Simulation summary

When an O atom (neighbours Ga at 1.82 Å (which has 4 O), Ga at 1.86 Å (3 O), Zn at 1.97 Å (4 O); 3.42 Å from the defect) at an O vacancy with one H 2.2 Å away (charge 0; as H on metal; the missing O was bonded to 2 Ga and 1 Zn; the metals nearest to the vacant site are Ga at 1.9 Å, Zn at 2.5 Å, Ga at 2.7 Å, Zn at 3.1 Å and Zn at 3.2 Å) in non-crystalline In–Ga–Zn oxide with [In]:[Ga]:[Zn] = 1:1:2 is calculated with DFT (r2SCAN) (remark: not checked against measurements; a learned potential made the glass; this form is never the stable one in HSE06), the one-third of the trace of the ¹⁷O hyperfine tensor is -69.7 MHz, the smallest-magnitude ¹⁷O A-tensor principal component is -57.0 MHz, the principal value of A(¹⁷O) with the second-largest magnitude is -57.4 MHz and the principal ¹⁷O hyperfine coupling constant of largest magnitude is -94.8 MHz.

We ran HSE06 on r2SCAN geometries on an O atom (neighbours Ga at 1.87 Å (which has 3 O), Zn at 1.87 Å (4 O), Zn at 1.96 Å (4 O); 3.17 Å from the defect) at an O vacancy holding one H (charge 0; as H on metal; the missing O was bonded to 3 Ga; nearest metals Ga at 1.7 Å, Ga at 2.0 Å, Ga at 2.0 Å, Zn at 3.5 Å and Ga at 3.5 Å) in amorphous gallium zinc oxide with an atomic Ga:Zn ratio of 2:1 (remark: not checked against measurements; a learned potential made the glass; this form is never the stable one in HSE06) and found that its one-third of the trace of the ¹⁷O hyperfine tensor is -69.9 MHz, its smallest-magnitude ¹⁷O A-tensor principal component is -56.0 MHz, its principal value of A(¹⁷O) with the second-largest magnitude is -56.2 MHz and its principal ¹⁷O hyperfine coupling constant of largest magnitude is -97.4 MHz.

We ran DFT (r2SCAN) on an O atom (neighbours In at 2.00 Å (which has 4 O), In at 2.02 Å (4 O); 1.95 Å from the defect) with the most spin in its sphere at an O vacancy holding one H (charge 0; as H on metal; the missing O was bonded to 3 In; nearest metals In at 2.2 Å, In at 2.3 Å, In at 2.4 Å, Zn at 3.2 Å and In at 3.7 Å) in low-density amorphous InGaZnO₄ (4.75 g/cm³) (remark: not checked against measurements; a learned potential made the glass; it may ionize in a larger cell; this form is never the stable one in HSE06) and found that its one-third of the trace of the ¹⁷O hyperfine tensor is -41.0 MHz, its smallest-magnitude ¹⁷O A-tensor principal component is -6.0 MHz, its principal value of A(¹⁷O) with the second-largest magnitude is -7.0 MHz and its principal ¹⁷O hyperfine coupling constant of largest magnitude is -110 MHz.

We ran HSE06 on r2SCAN geometries on an O atom (neighbours Ga at 1.86 Å (which has 3 O), Ga at 1.88 Å (4 O), Zn at 1.96 Å (4 O); 2.74 Å from the defect) at an O vacancy with one H 3.6 Å away (charge 0; as H on metal; the missing O was bonded to 1 Ga and 3 Zn; the metals nearest to the vacant site are Zn at 1.4 Å, Ga at 1.8 Å, Ga at 3.2 Å, Zn at 3.4 Å and Ga at 3.6 Å) in non-crystalline In–Ga–Zn oxide with [In]:[Ga]:[Zn] = 1:3:2 (remark: not checked against measurements; a learned potential made the glass; this form is never the stable one in HSE06) and found that its one-third of the trace of the ¹⁷O hyperfine tensor is -54.1 MHz, its smallest-magnitude ¹⁷O A-tensor principal component is -43.6 MHz, its principal value of A(¹⁷O) with the second-largest magnitude is -44.0 MHz and its principal ¹⁷O hyperfine coupling constant of largest magnitude is -74.6 MHz.

We ran DFT (r2SCAN) on an O atom (neighbours Zn at 1.99 Å (which has 4 O), Zn at 2.00 Å (5 O), Zn at 2.02 Å (5 O), In at 2.09 Å (2 O); 3.21 Å from the defect) at an O vacancy holding one H (charge 0; as H on metal; the missing O was bonded to 2 In and 2 Zn; nearest metals In at 1.6 Å, In at 2.1 Å, Zn at 2.3 Å, Zn at 3.1 Å and Zn at 3.5 Å) in amorphous In-Ga-Zn oxide (In:Ga:Zn = 5:1:6) (remark: not checked against measurements; a learned potential made the glass; it may ionize in a larger cell; this form is never the stable one in HSE06) and found that its one-third of the trace of the ¹⁷O hyperfine tensor is -48.1 MHz, its smallest-magnitude ¹⁷O A-tensor principal component is -36.3 MHz, its principal value of A(¹⁷O) with the second-largest magnitude is -36.6 MHz and its principal ¹⁷O hyperfine coupling constant of largest magnitude is -71.5 MHz.

When an O atom (neighbours Ga at 1.83 Å (which has 4 O), Zn at 1.89 Å (4 O), In at 2.08 Å (3 O); 3.51 Å from the defect) at an O vacancy holding one H (charge 0; as H on metal; the missing O was bonded to 4 Zn; nearest metals Zn at 1.8 Å, Zn at 2.2 Å, Zn at 2.8 Å, Zn at 2.9 Å and In at 3.4 Å) in amorphous In-Ga-Zn oxide (In:Ga:Zn = 1:3:6) is calculated with LAK on r2SCAN geometries (remark: not checked against measurements; a learned potential made the glass; it may ionize in a larger cell; this form is never the stable one in HSE06), the one-third of the trace of the ¹⁷O hyperfine tensor is -98.0 MHz, the smallest-magnitude ¹⁷O A-tensor principal component is -86.0 MHz, the principal value of A(¹⁷O) with the second-largest magnitude is -87.0 MHz and the principal ¹⁷O hyperfine coupling constant of largest magnitude is -121 MHz.

We ran HSE06 on r2SCAN geometries on an O atom (neighbours Zn at 1.91 Å (which has 4 O), Zn at 1.93 Å (4 O), Zn at 1.96 Å (3 O), Zn at 2.01 Å (4 O); 5.97 Å from the defect) at an O vacancy holding one H (charge 0; as H on metal; the missing O was bonded to 4 Zn; nearest metals Zn at 1.9 Å, Zn at 2.1 Å, Zn at 2.1 Å, Zn at 2.7 Å and Zn at 3.3 Å) in amorphous indium zinc oxide with an atomic In:Zn ratio of 1:3 (remark: not checked against measurements; a learned potential made the glass; the structure isn't a minimum in HSE06; it may ionize in a larger cell; this form is never the stable one in HSE06) and found that its one-third of the trace of the ¹⁷O hyperfine tensor is -34.5 MHz, its smallest-magnitude ¹⁷O A-tensor principal component is -28.0 MHz, its principal value of A(¹⁷O) with the second-largest magnitude is -28.4 MHz and its principal ¹⁷O hyperfine coupling constant of largest magnitude is -47.2 MHz.